Simulation summary

DFT (PBEsol) predicts that MoVSiGe3 [#8] has a V/N of 14.1 Å^3/atom.

DFT (PBEsol) predicts that Mn2CoRu3Sn2 [Fmmm] has a K0 of 210 GPa.

r2SCAN meta-GGA predicts that ordered KTlSe1.5S0.5 [#42] has a V/N of 28.8 Å^3/atom.

r²SCAN-L gives GeSiC [#156] (P = 6 GPa) a V/N of 13.5 Å^3/atom.

DFT-LDA predicts that Y2GeSi2 [#71] has an E_form of -0.79 eV atom⁻¹.

DFT (PBEsol) gives BaMg2Sb2O8 [R-3] (on the lattice of BaMg2As2O8) a calculated VBM–CBM gap of 2.18 eV.

PBEsol+D3(BJ) gives GaAlAsSb [Pmc21] (+1% biaxial strain in the (100) plane) a calculated minimum vertical band gap of 0.210 eV.

r²SCAN-L gives Cu4NbMg [#216] (remark: doubtful: it includes the strain energy of another functional's geometry) an E_form of 0.08 eV atom⁻¹.

r2SCAN meta-GGA predicts that CdK2Br2Cl2 [#12] ((001) biaxial strain, ε = -0.75%) has a V/N of 30.4 Å^3/atom.

r²SCAN+rVV10 gives MnRuTe4 [#10] a ⟨dNN⟩ (Ru site, 6-fold coordination) of 2.653 Å.

DFT (PBEsol) gives InTaS2 [#187] (uniaxially strained by +1.2% along [0001]) an intrinsic resistivity at 300 K of 36.6 μΩ cm.

r²SCAN+SOC gives CaPdAgGa [R3m] a N(E) within ~0.2 eV of EF of 0.465 states/eV per atom and a mean magnitude of the group velocity on the Fermi surface of 7.427 10⁵ m/s.